Computed values

Formula & Space group & Case & Method & Electronic DOS in a window of about ±0.2 eV centered on the Fermi energy [states/eV per atom] \\
\hline
NiLa$_{3}$Si$_{3}$(010) slab & Imm2, #44 & film 6.5 angstroms in thickness & LDA & 1.185 \\